Simulation summary

Q: What does PBE give for the (001) surface plane of nickel(II) sulfide (Fm-3m, no. 225) (14.0 Å film) (remark: doubtful: it includes the strain energy of another functional's geometry)?
A: The surface energy σ is -0.04 J/m^2.

Task: estimate the RPBE result for the (010) surface of ZrTiSi2 (Pmc21) (15.5 Å film) (remark: doubtful: it includes the strain energy of another functional's geometry).
Answer: surface energy σ 2.09 J/m^2

Q: What does PET-MAD-S 1.6 (machine-learned potential) give for the (100) surface plane of As<sub>3</sub>GaIn<sub>2</sub> (I-4m2, no. 119) (8.4 Å film)?
A: The surface energy σ is 0.57 J/m^2.

Task: estimate the PBEsol result for the (11-20) surface of AgAlS2 (P3m1) (5.2 Å film).
Answer: surface energy σ 0.66 J/m^2

Task: estimate the AM05 result for the (11-20) surface plane of CoRh (R-3m, no. 166) (6.6 Å film) (remark: doubtful: it includes the strain energy of another functional's geometry).
Answer: surface energy σ 2.78 J/m^2

Task: estimate the PBE result for the (100) surface plane of CoNi<sub>2</sub>Si<sub>6</sub> (I4/mmm, no. 139) (5.7 Å film).
Answer: surface energy σ 1.50 J/m^2

Task: estimate the BLYP result for the (110) surface plane of beta-gallium nitride (9.6 Å film).
Answer: surface energy σ 1.51 J/m^2

Q: What does PBEsol give for the (100) surface of BaSeS3 (P21/m) (10.9 Å film)?
A: The surface energy σ is 0.31 J/m^2.

Task: estimate the PBEsol result for the (010) surface plane of HfSi<sub>2</sub>Ti (Pmc2<sub>1</sub>, no. 26) (10.2 Å film).
Answer: surface energy σ 2.63 J/m^2

Q: What does PBEsol give for the (110) surface of VNiSi (F-43m) (5.7 Å film)?
A: The surface energy σ is 2.23 J/m^2.

Task: estimate the PBE result for the (010) surface of FeCoB (Ima2) (7.6 Å film).
Answer: surface energy σ 3.09 J/m^2

Task: estimate the PET-OMat-S (machine-learned potential) result for the (110) surface plane of chromium vanadate-III (9.3 Å film).
Answer: surface energy σ 1.64 J/m^2

Q: What does PBEsol give for the (010) surface plane of NSeTa (P2<sub>1</sub>/c, no. 14) (8.6 Å film)?
A: The surface energy σ is 0.91 J/m^2.

Q: What does PBEsol give for the (010) surface plane of Al<sub>2</sub>GaInS<sub>6</sub> (Cm, no. 8) (3.7 Å film)?
A: The surface energy σ is 0.46 J/m^2.

Task: estimate the PBEsol result for the (11-20) surface of KO3Br (R3m) (8.9 Å film).
Answer: surface energy σ 0.16 J/m^2

Q: What does rev-vdW-DF2 give for the (010) surface plane of Ag<sub>2</sub>CuSn (P2<sub>1</sub>/m, no. 11) (4.6 Å film) (remark: doubtful: it includes the strain energy of another functional's geometry)?
A: The surface energy σ is 0.75 J/m^2.

Q: What does PBE give for the (111) surface plane of MgZr<sub>3</sub> (Pm-3m, no. 221) (10.2 Å film) (remark: doubtful: it includes the strain energy of another functional's geometry)?
A: The surface energy σ is 1.48 J/m^2.

Task: estimate the PBEsol result for the (001) surface plane of m-zirconium dioxide (7.8 Å film).
Answer: surface energy σ 1.45 J/m^2
In experiments on ZrO2 (monoclinic, P21/c), the mean surface energy is 1.9 J/m² (surface enthalpy, derived from experimental data).

Task: estimate the EAM (force field) result for the (0001) surface plane of Ta<sub>3</sub>Zr<sub>2</sub> (R-3m, no. 166) (9.8 Å film).
Answer: surface energy σ 1.86 J/m^2

Q: What does PBE give for the (110) surface plane of Fe<sub>3</sub>Pd<sub>2</sub>Pt (P4/mmm, no. 123) (3.8 Å film)?
A: The surface energy σ is 1.84 J/m^2.

Q: What does LDA give for the (001) surface plane of C49 titanium disilicide (8.9 Å film) (remark: doubtful: it includes the strain energy of another functional's geometry)?
A: The surface energy σ is 1.99 J/m^2.

Q: What does AM05 give for the (110) surface of rock-salt ScN (Fm-3m) (11.1 Å film) (remark: doubtful: it includes the strain energy of another functional's geometry)?
A: The surface energy σ is 3.00 J/m^2.

Task: estimate the PBE result for the (100) surface plane of ruthenium diselenide (Pnnm, no. 58) (4.9 Å film).
Answer: surface energy σ 1.55 J/m^2

Q: What does PBEsol give for the (100) surface of BiYO2Te (I4mm) (3.9 Å film) (remark: doubtful: it includes the strain energy of another functional's geometry)?
A: The surface energy σ is 0.83 J/m^2.

Task: estimate the MACE-MPA-0 (machine-learned potential) result for the (100) surface plane of monoclinic aluminum niobate (C2/m, no. 12) (5.8 Å film).
Answer: surface energy σ 0.63 J/m^2

Q: What does r2SCAN give for the (110) surface plane of CuIr (P4/mmm, no. 123) (3.8 Å film) (remark: doubtful: it includes the strain energy of another functional's geometry)?
A: The surface energy σ is 2.39 J/m^2.

Q: What does r2SCAN+rVV10 give for the (11-20) surface of ZnHgTe2 (R3m) (9.1 Å film) (remark: doubtful: it includes the strain energy of another functional's geometry)?
A: The surface energy σ is 0.30 J/m^2.

Task: estimate the r2SCAN result for the (11-20) surface of MgZnO2 (R3m) (8.1 Å film).
Answer: surface energy σ 1.35 J/m^2

Q: What does PBE give for the (010) surface plane of NbO<sub>4</sub>W (Cmmm, no. 65) (10.7 Å film)?
A: The surface energy σ is 1.15 J/m^2.

Task: estimate the PBE result for the (11-20) surface plane of nickel monoaluminide (R-3m, no. 166) (8.1 Å film) (remark: doubtful: it includes the strain energy of another functional's geometry).
Answer: surface energy σ 1.72 J/m^2

Task: estimate the PBE result for the (010) surface plane of NbO<sub>5</sub>V (Cm, no. 8) (5.5 Å film) (remark: doubtful: it includes the strain energy of another functional's geometry).
Answer: surface energy σ 0.48 J/m^2

Task: estimate the MACE-MPA-0 (machine-learned potential) result for the (110) surface plane of LiNaO<sub>4</sub> (P2/m, no. 10) (5.1 Å film).
Answer: surface energy σ 0.18 J/m^2